[DFT-r2SCAN] Co-Pd compound Co2Pd3 (space group No. 166): plasma frequency = 6.16 eV, Fermi-surface rms average of v_F = 4.42 ×10⁵ m/s, λ × ρ_0 = 7.35 ×10⁻¹⁶ Ω m², lowest plasma frequency ω_p = 5.07 eV, max. plasma freq. = 6.64 eV, resistivity scaling figure of merit ρλ for the best axis = 6.00 ×10⁻¹⁶ Ω m²
[DFT-r2SCAN] AcOs2Si2 (actinium osmium silicide) (space group No. 139): plasma frequency = 3.99 eV, Fermi-surface rms average of v_F = 5.97 ×10⁵ m/s, λ × ρ_0 = 19.0 ×10⁻¹⁶ Ω m², lowest plasma frequency ω_p = 3.19 eV, max. plasma freq. = 5.24 eV, resistivity scaling figure of merit ρλ for the best axis = 11.1 ×10⁻¹⁶ Ω m²
[DFT-r2SCAN] Mg2Ir2Ge (magnesium iridium germanide) (space group No. 127): plasma frequency = 4.59 eV, Fermi-surface rms average of v_F = 4.99 ×10⁵ m/s, λ × ρ_0 = 13.8 ×10⁻¹⁶ Ω m², lowest plasma frequency ω_p = 3.36 eV, max. plasma freq. = 6.37 eV, resistivity scaling figure of merit ρλ for the best axis = 7.65 ×10⁻¹⁶ Ω m²
[DFT-r2SCAN] Sr2MgPtO6 (space group R-3): plasma frequency = 1.79 eV, Fermi-surface rms average of v_F = 2.13 ×10⁵ m/s, λ × ρ_0 = 35.3 ×10⁻¹⁶ Ω m², lowest plasma frequency ω_p = 1.75 eV, max. plasma freq. = 1.88 eV, resistivity scaling figure of merit ρλ for the best axis = 32.0 ×10⁻¹⁶ Ω m²
[DFT-r2SCAN] Lu7Te (lutetium telluride) (space group No. 63): plasma frequency = 2.01 eV, Fermi-surface rms average of v_F = 2.16 ×10⁵ m/s, λ × ρ_0 = 28.5 ×10⁻¹⁶ Ω m², lowest plasma frequency ω_p = 1.12 eV, max. plasma freq. = 3.07 eV, resistivity scaling figure of merit ρλ for the best axis = 13.0 ×10⁻¹⁶ Ω m²
[DFT-r2SCAN] Sr3Pd2Au2Si4 (strontium palladium gold silicide) (space group No. 71): plasma frequency = 3.80 eV, Fermi-surface rms average of v_F = 4.84 ×10⁵ m/s, λ × ρ_0 = 17.9 ×10⁻¹⁶ Ω m², lowest plasma frequency ω_p = 2.13 eV, max. plasma freq. = 4.53 eV, resistivity scaling figure of merit ρλ for the best axis = 13.3 ×10⁻¹⁶ Ω m²
[DFT-r2SCAN] Nb-Ru-Ga compound Nb3Ru4Ga (space group No. 166): plasma frequency = 2.41 eV, Fermi-surface rms average of v_F = 2.13 ×10⁵ m/s, λ × ρ_0 = 20.8 ×10⁻¹⁶ Ω m², lowest plasma frequency ω_p = 1.81 eV, max. plasma freq. = 2.66 eV, resistivity scaling figure of merit ρλ for the best axis = 18.0 ×10⁻¹⁶ Ω m²
[DFT-r2SCAN] Ba-Au-In compound Ba4AuIn3 (space group No. 123): plasma frequency = 2.65 eV, Fermi-surface rms average of v_F = 3.89 ×10⁵ m/s, λ × ρ_0 = 30.2 ×10⁻¹⁶ Ω m², lowest plasma frequency ω_p = 2.12 eV, max. plasma freq. = 2.88 eV, resistivity scaling figure of merit ρλ for the best axis = 25.6 ×10⁻¹⁶ Ω m²
[DFT-r2SCAN] Rb-Au compound Rb3Au7 (space group No. 65): plasma frequency = 3.36 eV, Fermi-surface rms average of v_F = 7.76 ×10⁵ m/s, λ × ρ_0 = 35.7 ×10⁻¹⁶ Ω m², lowest plasma frequency ω_p = 2.46 eV, max. plasma freq. = 4.51 eV, resistivity scaling figure of merit ρλ for the best axis = 20.4 ×10⁻¹⁶ Ω m²
[DFT-r2SCAN] SrPt2GaSi (strontium platinum gallium silicide) (space group No. 129): plasma frequency = 4.71 eV, Fermi-surface rms average of v_F = 5.41 ×10⁵ m/s, λ × ρ_0 = 12.7 ×10⁻¹⁶ Ω m², lowest plasma frequency ω_p = 3.38 eV, max. plasma freq. = 5.25 eV, resistivity scaling figure of merit ρλ for the best axis = 10.2 ×10⁻¹⁶ Ω m²
[DFT-r2SCAN] Ru-Ir compound RuIr3 (space group No. 221): plasma frequency = 10.01 eV, Fermi-surface rms average of v_F = 7.90 ×10⁵ m/s, λ × ρ_0 = 4.06 ×10⁻¹⁶ Ω m²
[DFT-r2SCAN] Ca-Au-Zn-Sn compound Ca2Au9Zn2Sn (space group No. 21): plasma frequency = 4.06 eV, Fermi-surface rms average of v_F = 5.66 ×10⁵ m/s, λ × ρ_0 = 19.3 ×10⁻¹⁶ Ω m², lowest plasma frequency ω_p = 3.74 eV, max. plasma freq. = 4.30 eV, resistivity scaling figure of merit ρλ for the best axis = 17.5 ×10⁻¹⁶ Ω m²
[DFT-r2SCAN] Co-Ni-Cu compound Co2Ni3Cu (space group No. 123): plasma frequency = 6.77 eV, Fermi-surface rms average of v_F = 5.18 ×10⁵ m/s, λ × ρ_0 = 6.88 ×10⁻¹⁶ Ω m², lowest plasma frequency ω_p = 6.58 eV, max. plasma freq. = 6.86 eV, resistivity scaling figure of merit ρλ for the best axis = 6.20 ×10⁻¹⁶ Ω m²
[DFT-r2SCAN] La-Ni compound La5Ni (space group No. 63): plasma frequency = 1.58 eV, Fermi-surface rms average of v_F = 1.87 ×10⁵ m/s, λ × ρ_0 = 39.5 ×10⁻¹⁶ Ω m², lowest plasma frequency ω_p = 1.23 eV, max. plasma freq. = 1.84 eV, resistivity scaling figure of merit ρλ for the best axis = 30.3 ×10⁻¹⁶ Ω m²
[DFT-r2SCAN] La-Pd-Al compound La3Pd2Al9 (space group No. 71): plasma frequency = 2.78 eV, Fermi-surface rms average of v_F = 4.21 ×10⁵ m/s, λ × ρ_0 = 28.6 ×10⁻¹⁶ Ω m², lowest plasma frequency ω_p = 2.24 eV, max. plasma freq. = 3.10 eV, resistivity scaling figure of merit ρλ for the best axis = 21.8 ×10⁻¹⁶ Ω m²
[DFT-r2SCAN] Ba-Ni-Ga compound BaNiGa (space group No. 14): plasma frequency = 2.15 eV, Fermi-surface rms average of v_F = 2.61 ×10⁵ m/s, λ × ρ_0 = 29.5 ×10⁻¹⁶ Ω m², lowest plasma frequency ω_p = 1.75 eV, max. plasma freq. = 2.38 eV, resistivity scaling figure of merit ρλ for the best axis = 24.2 ×10⁻¹⁶ Ω m²